{"formula": "ordered W0.8Mo0.2GeSi", "sg": "Cm", "case": "neutral antisite W on the Si sublattice (site 4 of 5), 30-atom supercell", "xc": "HSE06", "density of electronic states g(E) within roughly 0.4 eV on either side of the Fermi level [states/eV per atom]": 0.224}
{"formula": "ScAsSe", "sg": "Pnma", "xc": "HISS", "calculated lowest direct band-gap energy E_dir [eV]": 1.293, "hole effective mass mh* harmonically averaged over directions [m0]": 0.364}
{"formula": "W4Rh5Zn(110) surface", "sg": "P4/mmm", "case": "thickness t = 7.8 Å", "xc": "r2SCAN", "remark": "doubtful", "density of electronic states g(E) within roughly 0.2 eV on either side of the Fermi level [states/eV per atom]": 0.918}
{"formula": "RhPd", "sg": "P-3m1", "case": "(10-11) surface, 9.1 Å film", "xc": "HSE06", "calculated bandgap [eV]": 0.00}
{"formula": "ordered Hf0.125Zr0.875Si", "sg": "Cm", "xc": "r2SCAN", "E_form [eV/atom]": -0.97}
{"formula": "Ba2AuN(11-20) surface", "sg": "R3m", "case": "thickness t = 6.0 Å", "xc": "r2SCAN", "ionisation energy [eV]": 2.45}
{"formula": "ordered Mg0.25Cd0.125Hg0.625S", "sg": "I-42m", "xc": "vdW-DF2", "mean atomic volume [Å³/atom]": 27.8}
{"formula": "H4NI", "sg": "P4/nmm", "xc": "r2SCAN+D3(BJ)", "calculated widest band gap in the vicinity of the Fermi level [eV]": 4.246, "calculated gap between the highest occupied and lowest unoccupied levels [eV]": 4.246}
{"formula": "LaIrGe(11-20) surface", "sg": "P6_3/mmc", "case": "thickness t = 8.5 Å", "xc": "HISS", "remark": "doubtful: it includes the strain energy of another functional's geometry", "surface energy σ [J/m²]": 1.27}
{"formula": "PdSe6I2", "sg": "P-1", "case": "free-standing 2D crystal, 3L", "xc": "r2SCAN+D3(BJ)-ATM", "cleavage energy [J/m²]": 0.32}
{"formula": "ordered CaZnSi0.5Ge0.5(11-20) surface", "sg": "P-6m2", "case": "thickness t = 6.3 Å", "xc": "LDA", "remark": "doubtful: it includes the strain energy of another functional's geometry", "surface energy σ [J/m²]": 1.32}
{"formula": "Ba5Sr2Ca5", "sg": "C2/m", "case": "substitutional Sc impurity at the Sr site, on 1 of 6 sublattice sites", "xc": "AM05", "density of electronic states g(E) within roughly 0.4 eV on either side of the Fermi level [states/eV per atom]": 1.301}
{"formula": "ordered Cd0.4Zn0.6S0.6Se0.4(100) surface", "sg": "Imm2", "case": "thickness t = 4.0 Å", "xc": "HSEsol+SOC", "calculated bandgap [eV]": 3.17}
{"formula": "PbSn2S3(11-20) surface", "sg": "P-3m1", "case": "thickness t = 8.2 Å", "xc": "TASK", "ionisation energy [eV]": 4.45}
{"formula": "β-MgMoO4", "sg": "C2/m", "case": "Zn substituting for Mg (site 2 of 2), 1 in 4", "xc": "HSE06", "remark": "doubtful: it includes the strain energy of another functional's geometry", "substitution energy [eV]": 3.09}
{"formula": "InGaF6", "sg": "P-31c", "case": "neutral In vacancy, 48-atom cell, from the pure elements", "xc": "r2SCAN", "defect formation energy [eV]": 14.42}
{"formula": "Ni3Sn2Bi", "sg": "Cmcm", "xc": "PBEsol+DMFT", "largest persistent d-electron local moment in the paramagnet [μB]": 0.060, "max. instantaneous d moment [μB]": 0.968, "mass enhancement m*/m": 1.250}
{"formula": "TaTi4Tl3", "sg": "Cmmm", "xc": "PBEsol", "remark": "doubtful: the cell and its end members may not have kept one structure", "ΔE_mix vs. Cmmm Ti5Tl3 and Cmmm Ta5Tl3 [meV per atom]": -87.03}
{"formula": "LaCu2P2", "sg": "P-3m1", "xc": "PET-OMAD-S (machine-learned potential)", "incompressibility [GPa]": 99}
{"formula": "FeCu4Pd4", "sg": "I4/mmm", "xc": "SevenNet-0 (machine-learned potential)", "incompressibility [GPa]": 136}
{"formula": "ordered GaTe0.5S0.5", "sg": "P-3m1", "case": "free-standing 2D crystal, 1L nanosheet", "xc": "LDA", "hole effective mass mh* harmonically averaged over directions [m0]": 0.170}
{"formula": "Pd3Au8", "sg": "C2/m", "xc": "PBEsol", "density of electronic states g(E) within roughly 0.4 eV on either side of the Fermi level [states/eV per atom]": 0.320, "modulus of rigidity (Hill average) [GPa]": 42.70, "polycrystalline Young's modulus (Hill) [GPa]": 118.9, "νH": 0.393, "isotropic aggregate VP [km/s]": 3.705, "polycrystalline shear wave velocity [km/s]": 1.558}
{"formula": "Mg5Sc3", "sg": "Cmmm", "case": "substitutional Zr impurity at the Sc site (14-fold site), on 1 of 12 sublattice sites", "xc": "MACE-MPA-0 (machine-learned potential)", "substitution energy [eV]": 0.30}
{"formula": "brookite TiO2(010) surface", "case": "thickness t = 13.8 Å", "xc": "SCAN", "ionisation energy [eV]": 8.14, "experiment": "TiO2 (phase not stated): ionisation energy 7.3 eV"}
{"formula": "CaRhZn", "sg": "C2/m", "xc": "N12", "density of electronic states g(E) within roughly 0.4 eV on either side of the Fermi level [states/eV per atom]": 0.576}
{"formula": "LaMn2BSi2", "sg": "P4/mmm", "xc": "r2SCAN+rVV10", "density of electronic states g(E) within roughly 0.4 eV on either side of the Fermi level [states/eV per atom]": 0.363, "spin polarization P close to the Fermi level [%]": -17.03, "highest spin moment of any atom [μB]": 2.799}
{"formula": "TaW4MoN6", "sg": "P3m1", "case": "neutral W vacancy (site 3 of 4), 48-atom cell", "xc": "PBEsol", "density of electronic states g(E) within roughly 0.4 eV on either side of the Fermi level [states/eV per atom]": 0.596}
{"formula": "CsLaSTe(11-20) surface", "sg": "R3m", "case": "thickness t = 11.2 Å", "xc": "HSE06", "surface energy σ [J/m²]": 0.42}
{"formula": "ordered AlP0.6Sb0.4", "sg": "Imm2", "case": "neutral vacancy on the P sublattice (site 1 of 2), 50-atom supercell", "xc": "HSE06", "calculated widest band gap in the vicinity of the Fermi level [eV]": 0.826, "calculated gap between the highest occupied and lowest unoccupied levels [eV]": 0.000}
{"formula": "IrPd3Ge2Si2", "sg": "Pm", "xc": "HSE06", "E_form [eV/atom]": -0.64}
{"formula": "Cu3Al2", "sg": "R-3m", "xc": "r2SCAN", "density of electronic states g(E) within roughly 0.2 eV on either side of the Fermi level [states/eV per atom]": 0.253}
{"formula": "FeB2", "sg": "P63/mmc", "case": "(10-10) surface, 9.6 Å film", "xc": "rev-vdW-DF2", "work function Φ [eV]": 4.87}